Simulation summary

crystal, functional, remark, result
melt-quenched amorphous La0.6Ti0.4Ox, r2SCAN, a learned potential made the glass, zero-frequency dielectric constant 24.7
melt-quenched amorphous Ti0.5Pb0.35Bi0.15Ox, r2SCAN with HSE06's shift, a learned potential made the glass, theoretical optical band gap E_g from the Tauc plot 3.56 eV; real part of the refractive index at 633 nm 2.389
amorphous Zr65Ti22Bi13 oxide, r2SCAN with HSE06's shift, a learned potential made the glass, theoretical optical band gap E_g from the Tauc plot 4.02 eV; real part of the refractive index at 633 nm 2.270
melt-quenched amorphous Zn0.28Ga0.26In0.26Ge0.2Ox, r2SCAN+rVV10, a learned potential made the glass, ρ 5.584 g/cm3; Young's modulus 92.2 GPa; ⟨CN_cation⟩ 4.71; average bond length d_avg 1.974 Å; formation energy per atom (E_form) -1.79 eV/atom
melt-quenched amorphous hafnium lutetium oxynitride (Hf0.92Lu0.08O0.784N0.784), r2SCAN, a learned potential made the glass, zero-frequency dielectric constant 25.1
amorphous Ge40As25Se30Te5, r2SCAN, a learned potential made the glass, zero-frequency dielectric constant 18.5
melt-quenched amorphous silicon yttrium aluminum oxynitride (Si0.57Y0.3Al0.13O0.63N0.77), r2SCAN, a learned potential made the glass, zero-frequency dielectric constant 11.9
melt-quenched amorphous zinc indium oxide (In/(Zn+In) = 0.45), r2SCAN+rVV10, a learned potential made the glass, ρ 6.195 g/cm3; Young's modulus 97.4 GPa; ⟨CN_cation⟩ 4.77; average bond length d_avg 2.073 Å; formation energy per atom (E_form) -1.64 eV/atom
amorphous Ag5Se82Te13, r2SCAN+rVV10, a learned potential made the glass, ρ 4.807 g/cm3; Young's modulus 15.8 GPa; mean number of nearest neighbours 2.28; average bond length d_avg 2.493 Å; formation energy per atom (E_form) 0.0933 eV/atom
amorphous Ag20Ge12Si11S57, r2SCAN with HSE06's shift, "a learned potential made the glass; this method failed a lab check: Tauc gap, between like materials", theoretical optical band gap E_g from the Tauc plot 1.90 eV
melt-quenched amorphous B0.5Zn0.22Si0.2Al0.08Ox, r2SCAN with HSE06's shift, a learned potential made the glass, theoretical optical band gap E_g from the Tauc plot 5.43 eV; real part of the refractive index at 633 nm 1.557
melt-quenched amorphous Si0.5B0.45Li0.05Ox, r2SCAN, a learned potential made the glass, zero-frequency dielectric constant 4.06
melt-quenched amorphous B0.45Si0.3Y0.25Ox, r2SCAN+rVV10, a learned potential made the glass, ρ 3.017 g/cm3; Young's modulus 64.7 GPa; ⟨CN_cation⟩ 4.26; average bond length d_avg 1.823 Å; formation energy per atom (E_form) -3.01 eV/atom
melt-quenched amorphous Zn0.79Ga0.16Hf0.05Ox, r2SCAN with HSE06's shift, a learned potential made the glass, real part of the refractive index at 633 nm 2.012
melt-quenched amorphous silicon aluminum oxynitride (Si0.9Al0.1O0.249N1.134), r2SCAN+rVV10, a learned potential made the glass, ρ 3.032 g/cm3; Young's modulus 239 GPa; ⟨CN_cation⟩ 4.06; average bond length d_avg 1.743 Å; formation energy per atom (E_form) -1.39 eV/atom
amorphous C at 3.464 g/cm³, r2SCAN+rVV10, a learned potential made the glass, Young's modulus 1010 GPa; mean number of nearest neighbours 3.95; average bond length d_avg 1.528 Å; formation energy per atom (E_form) 0.580 eV/atom; scalar pressure 19 GPa
melt-quenched amorphous Te0.37As0.33Ge0.3, r2SCAN with HSE06's shift, a learned potential made the glass, real part of the refractive index at 1550 nm 4.483
amorphous Si57B31Al12 oxynitride with 15% N, r2SCAN+rVV10, a learned potential made the glass, ρ 2.348 g/cm3; Young's modulus 77.5 GPa; ⟨CN_cation⟩ 3.71; average bond length d_avg 1.601 Å; formation energy per atom (E_form) -2.52 eV/atom
melt-quenched amorphous Ta0.5Bi0.45Ge0.05Ox, r2SCAN+rVV10, a learned potential made the glass, ρ 7.970 g/cm3; Young's modulus 62.8 GPa; ⟨CN_cation⟩ 5.58; average bond length d_avg 2.125 Å; formation energy per atom (E_form) -2.35 eV/atom
amorphous Hf51Bi27Zr15Ta7 oxide, r2SCAN with HSE06's shift, a learned potential made the glass, theoretical optical band gap E_g from the Tauc plot 4.08 eV; real part of the refractive index at 633 nm 2.231
melt-quenched amorphous Te0.83Si0.17, r2SCAN, a learned potential made the glass, zero-frequency dielectric constant 22.1
"melt-quenched amorphous boron-carbon-nitrogen (50 at.% B, 10 at.% C and 40 at.% N, 2.961 g/cc)", r2SCAN+rVV10, a learned potential made the glass, Young's modulus 479 GPa; mean number of nearest neighbours 3.58; average bond length d_avg 1.541 Å; formation energy per atom (E_form) -0.708 eV/atom; scalar pressure 8.9 GPa
melt-quenched amorphous Zn0.5Ge0.22W0.2Si0.08Ox, r2SCAN+rVV10, a learned potential made the glass, ρ 5.258 g/cm3; Young's modulus 62.9 GPa; ⟨CN_cation⟩ 4.41; average bond length d_avg 1.877 Å; formation energy per atom (E_form) -1.95 eV/atom
"melt-quenched amorphous arsenic-antimony-selenium (50 at.% As, 20 at.% Sb and 30 at.% Se)", r2SCAN with HSE06's shift, "a learned potential made the glass; this method failed a lab check: Tauc gap, between like materials", theoretical optical band gap E_g from the Tauc plot 0.902 eV